First-principles data

Formula  Theory  Remark  Result
Pm-3m ZrRh3(100) on Pnma Sr2Si(001)  r²SCAN+rVV10 with HSE06 band edges  this method failed a lab check: a barrier's change between two metals on one substrate  ΦBn 0.38 eV; ΦBp 0.41 eV
P63/mmc Ti2AlC(0001) on I-42m NiSi3P4(102)  r²SCAN+rVV10  this method failed a lab check: work of separation  interface separation energy 3.67 J m⁻²
I impurity in Ta at T = 650 K  r²SCAN  -  grain boundary segregation free energy -1.242 eV; GB segregation energy at the energetically preferred site -1.065 eV; excess volume per solute atom 3.975 Å^3
cubic ZrRh₃(100)/orthorhombic PdS₂(001) contact  r²SCAN+rVV10 with HSE06 band edges  this method failed a lab check: a barrier's change between two metals on one substrate  ΦBn 0.47 eV; ΦBp 0.44 eV